PBEsol run on trigonal Mn₂Ga₂Ge (space group P3̄m1, trigonal) finished: near-Fermi-level density of states (DOS, window half-width ≈ 0.4 eV) = 0.611 states/eV per atom, spin polarization near the Fermi level = 17.33 %, maximum atom-resolved spin moment = 1.936 μB
r2SCAN+SOC run on Sr2Pt3NiAl4 (space group C222), Hf substituting for Sr, 1 in 6 finished: near-Fermi-level density of states (DOS, window half-width ≈ 0.4 eV) = 0.531 states/eV per atom
HSE12s run on orthorhombic Nb₂VGe₆ (space group C222, orthorhombic) finished: near-Fermi-level density of states (DOS, window half-width ≈ 0.4 eV) = 0.311 states/eV per atom
PBEsol run on Ti5Co6Cu (space group C2/m), neutral Co vacancy (13-fold site), 24-atom cell finished: near-Fermi-level density of states (DOS, window half-width ≈ 0.4 eV) = 0.857 states/eV per atom
r2SCAN+SOC run on δ-WN, point defect F_N, 12.5% F substitution finished: near-Fermi-level density of states (DOS, window half-width ≈ 0.4 eV) = 0.407 states/eV per atom
r2SCAN-L run on tetragonal Sr₂Pt₄PdGa₃ (space group P4̄m2, tetragonal) finished: near-Fermi-level density of states (DOS, window half-width ≈ 0.4 eV) = 0.436 states/eV per atom
rev-vdW-DF2 run on tetragonal CaCo₂SiGe (space group I4mm, tetragonal), neutral point defect Nᵢ, calculated in a cell of 25 atoms finished: near-Fermi-level density of states (DOS, window half-width ≈ 0.4 eV) = 0.538 states/eV per atom
LDA run on trigonal Pd₂In₃ (space group P3̄m1, trigonal), point defect Ag_In (11-fold site), 1 in every 27 substituted finished: near-Fermi-level density of states (DOS, window half-width ≈ 0.4 eV) = 0.275 states/eV per atom